DFT results

Formula & Space group & Case & Method & Remark & Stored energy of the relaxed damage [eV] \\
\hline
Si3N4 & - & recoiling Si atom, β-Si3N4 structure, bonded to 4 N, 182-atom cell at 0 K, kicked along [0.23 0.03 -0.26 1], 60° from pointing at a bonded neighbour, on a line that passes 1.2 Å from the N atom 3.4 Å ahead, one trajectory after a recoil of 35.7 eV & HSE06 on r2SCAN geometries & not checked against measurements; run without spin, though a magnetic state lies lower & 15.72 \\
silicon carbide (SiC) & P6$_3$mc & knocked-on silicon atom, 4H polytype, on one of the polytype's inequivalent sites, bonded to 4 C, 192-atom cell at 0 K, kicked about 3° off the line of one of its bonds, towards that neighbour, 3° from pointing at a bonded neighbour, 109° from the c axis, on a line that passes 0.1 Å from the C atom 1.9 Å ahead, one trajectory after a recoil of 22.6 eV & RPBE on r2SCAN geometries & not checked against measurements & 6.06 \\
HfO2 & - & recoiling O atom, monoclinic baddeleyite structure, axes a < b < c, β = 99°, bonded to 4 Hf, 192-atom cell at 0 K, kicked about 3° off [010], 48° from pointing at a bonded neighbour, on a line that passes 0.4 Å from the O atom 2.7 Å ahead, one trajectory after a recoil of 24.8 eV & RPBE on r2SCAN geometries & not checked against measurements & 4.79 \\
silica (SiO$_2$) & - & knocked-on silicon atom, α-quartz structure, bonded to 4 O, 180-atom cell at 0 K, kicked along [0.5 0.5 -1 -0.51], 36° from pointing at a bonded neighbour, on a line that passes 0.7 Å from the O atom 3.4 Å ahead, one trajectory after a recoil of 39.1 eV & PBEsol on r2SCAN geometries & not checked against measurements & 7.76 \\
AlN & P63mc & recoiling Al atom, wurtzite structure, bonded to 4 N, 192-atom cell at 0 K, kicked along [-0.7 1 -0.3 0.12], 50° from pointing at a bonded neighbour, on a line that passes 0.8 Å from the Al atom 3.0 Å ahead, one trajectory after a recoil of 39.1 eV & RPBE on r2SCAN geometries & not checked against measurements & 11.38 \\
gallium arsenide (GaAs) & F$\bar{4}$3m & knocked-on arsenic atom, bonded to 4 Ga, 144-atom cell at 0 K, kicked along [0.75 0.4 1], 54° from pointing at a bonded neighbour, on a line that passes 1.3 Å from the As atom 3.8 Å ahead, one trajectory after a recoil of 14.3 eV & DFT (r2SCAN) & not checked against measurements & 2.65 \\
alumina (Al$_2$O$_3$) & - & knocked-on oxygen atom, corundum structure, bonded to 4 Al, 190-atom cell at 0 K, kicked about 3° off the line of one of its bonds, towards that neighbour, 3° from pointing at a bonded neighbour, 120° from the c axis, on a line that passes 0.1 Å from the Al atom 1.9 Å ahead, one trajectory after a recoil of 42.8 eV & RPBE on r2SCAN geometries & not checked against measurements & 6.06 \\